- uncovered (0001) face of ruthenium, C atom (bonded to H, 2 C and Mo; one of 5 alike) of intact adsorbed Mo(C6H6)2, adsorbate coverage of 0.99 per nm²: RPBE ΔSCF on r²SCAN+rVV10 geometries (remark: not checked against measurements; partly dissociated, with a bond stretched by over 18%; at best metastable, as a reacted form is lower) core-level C 1s binding-energy shift (relative to C bonded to H, 2 C and Mo in gaseous Mo(C6H6)2, after adding the adsorbate-free surface's work function) -0.45 eV
- amorphous SiO2 with 4.1 OH groups/nm², C atom (in C5H15N2Si; bonded to 3 H and Si) of the adsorbed product of the step O-H* + SiMe2(NMe2)2 → O-SiMe(NMe2)2* + CH4, adsorbate coverage of 0.69 per nm²: HSE06 ΔSCF on r²SCAN+rVV10 geometries (remark: not checked against measurements; one small patch, and a learned potential made the glass; the surface is metastable, as it has a lower form; the product may have lower forms) ΔE_b(C 1s) vs. C bound to 3 H and one Si in gaseous (CH3)2Si[N(CH3)2]2 0.46 eV